Simulation summary

crystal, case, functional, remark, "energy change from the stoichiometric interface, relative to H2 at 0 K, uncorrected [eV per H added]"
polar Pca2_1 Hf0.5Zr0.5O2(001) slab between the Ta faces of two TaN(111) electrodes shorted together, "8 cation planes thick, ordered alloy, rock-salt TaN strained to fit the film, abrupt single-domain model, polarization counted from cubic fluorite, with 1/2 H added for each outermost cation at its top interface, polarized toward the top interface", spin-polarized r²SCAN+rVV10 on geometries relaxed without spin, not checked against measurements; an electrode reconstructed; an electrode reconstructed in the reference capacitor; includes any change in the interface's reconstruction, -1.10
ferroelectric orthorhombic (Pca2_1) Hf0.5Zr0.5O2(001) sandwiched between RuAl(110) electrodes under short-circuit conditions, "8 cation planes thick, ordered alloy, CsCl-type RuAl strained to fit the film, abrupt single-domain model, polarization counted from cubic fluorite, with 1/2 H added for each outermost cation at its top interface, polarized away from the top interface", spin-polarized r²SCAN+rVV10 on geometries relaxed without spin, not checked against measurements; includes any change in the interface's reconstruction, -0.66
a shorted capacitor of polar (Pca21) Hf0.5Zr0.5O2 (001) between Si-ended CoSi2(001) electrodes, "8 cation planes thick, ordered alloy, fluorite-type CoSi2 strained to fit the film, abrupt single-domain model, polarization counted from cubic fluorite, with 1/2 H added for each outermost cation at its top interface, polarized away from the top interface", LDA on r²SCAN+rVV10 geometries, not checked against measurements; the electrode is strained by up to 5.1%; includes any change in the interface's reconstruction, -0.60